First-principles data

[r2SCAN] Ba4As2HBr (space group R-3m): lowest optical phonon at the zone centre (negative if imaginary) = 31.45 cm⁻¹, mean electronic relative permittivity = 5.812, long-wavelength refractive index (mean over directions) = 2.411
[PBEsol] InAlP2 (space group P3m1): lowest optical phonon at the zone centre (negative if imaginary) = 71.92 cm⁻¹, mean lattice thermal conductivity at 300 K = 36.82 W/(m K), lattice thermal conductivity across the c axis at 300 K = 41.55 W/(m K), lattice thermal conductivity along the c axis at 300 K = 27.38 W/(m K), mean lattice thermal conductivity at 300 K with a single isotope of each element = 36.94 W/(m K)
[PBEsol] ScGaN₂ (space group No. 160): lowest optical phonon at the zone centre (negative if imaginary) = 73.45 cm⁻¹
[LDA] 4H-SiC (space group P63mc), +1.5% shear strain between [0001] and [1-100]: lowest optical phonon at the zone centre (negative if imaginary) = 190.9 cm⁻¹